First-principles data

Crystal; Symmetry; Method; Computed least direct gap [eV]; Computed band gap with spin-orbit coupling [eV]
BaCuSi2As3; Pnma, orthorhombic; HSE06; 1.40; 1.13
LuScN2; R-3m, rhombohedral; HSE06; 1.73; 0.80
C4H12N12Na2O6; C2/m, monoclinic; HSE06; 3.34; 3.34
C11H15NO5; P-1; HSE06; 3.42; 3.42